Simulation summary

Task: estimate the optB88-vdW result for a neutral V_Zr center in Bi2NiZr3Hf3 [#157] (supercell of 27 atoms).
Answer: electronic DOS in a window of about ±0.4 eV centered on the Fermi energy 0.895 states/eV per atom

Q: What does HSE06 give for a neutral V_Sr center in Al2Cu4HfSr [#187] (supercell of 32 atoms)?
A: The electronic DOS in a window of about ±0.4 eV centered on the Fermi energy is 0.349 states/eV per atom.

Q: What does PBEsol give for ZrTaCo4 [F-43m]?
A: The electronic DOS in a window of about ±0.4 eV centered on the Fermi energy is 1.329 states/eV per atom, the DOS spin polarization near E_F is -14.82 % and the max. atomic spin moment m_s is 0.416 μB.

Q: What does PBEsol give for Heusler AlNi2V?
A: The electronic DOS in a window of about ±0.4 eV centered on the Fermi energy is 1.067 states/eV per atom.